Simulation summary

When AsPO2F2 in P1, triclinic is calculated with SevenNet-0+D3(BJ) (machine-learned potential), the volume is 16.0 Å³/atom.
We ran SevenNet-l3i5+D3(BJ) (machine-learned potential) on GeSe2 in C2221 and found that its volume is 28.9 Å³/atom.
We ran HISS on HfTaPdSb3 in I2_12_12_1, orthorhombic and found that its volume is 20.9 Å³/atom.
When Nb2W3Al in R-3m, rhombohedral is calculated with HSE12s, the volume is 16.7 Å³/atom.
When CsLaS2 in R3m is calculated with HSE06, the volume is 32.8 Å³/atom.
When ZrRhCuSn in F-43m is calculated with HSE06, the volume is 16.7 Å³/atom.
When LiTaIrAl in F-43m, cubic is calculated with vdW-DF-cx, the volume is 14.4 Å³/atom.
We ran GFN1-xTB (tight binding) on In4AlN5 in R3m (-4.5% uniaxial strain along [1-100]) and found that its volume is 16.1 Å³/atom.